Simulation summary

Formula	Symmetry	System	Theory	Result
intermetallic Mg4Pt2PdAg	No. 166	Pd_Mg[0] (14-fold site), 32-atom simulation cell	DFT-HSE06	electronic DOS in a window of about ±0.4 eV centered on the Fermi energy 0.266 states/eV per atom
S1 Se5 Sn5	No. 12	-	PET-MAD-S 1.6 (machine-learned potential)	Hill shear modulus 20.67 GPa; modulus of elasticity (Hill average) 53.60 GPa; isotropic Poisson ratio (VRH) 0.297; polycrystalline longitudinal sound velocity 3.548 km/s; polycrystalline transverse sound velocity 1.907 km/s; elastic-constant Debye temperature T_D 211.1 K